Calculated properties

r²SCAN+rVV10 predicts that the etch step (*NH)(*O)2SiF + CH3F(g) → (*O)2SiF2···*NH(CH3) (CH3F adding across the Si-N back bond; NH in place of one of the site's O neighbours) on hydroxylated α-cristobalite SiO2(101) with 4.9 single silanols per nm² (1.63 nm² surface cell) (remark: not checked against measurements) has an adsorption energy before reaction (negative if bound) of -0.36 eV and a ΔE_rxn (separated reactants → product) of -0.58 eV. HSE06-D3(BJ)//r²SCAN+rVV10 gives the etch step (*O)2(*SiH)SiF + HF(g) → (*O)2SiF2 + *SiH2 (HF breaking the Si-Si dimer bond; O inserted in two of its back bonds) on dimer-reconstructed Si(100)-(2×1) surface with each dimer atom capped by one H (1.18 nm² surface cell) (remark: not checked against measurements) an adsorption energy before reaction (negative if bound) of -0.24 eV and a ΔE_rxn (separated reactants → product) of -1.78 eV. HSE06-D3(BJ)//r²SCAN+rVV10 with a CCSD(T) cluster correction gives the reaction SiH4(g) → SiH3* + H* (dissociative adsorption) at two bonded surface atoms (bare Ge and bare Ge) on H-covered Si(110) surface, apart from the reacting sites (1.25 nm² surface cell) (remark: not checked against measurements) an adsorption energy before reaction (negative if bound) of -0.33 eV and a reaction energy ΔE, separated reactants → product of -1.82 eV.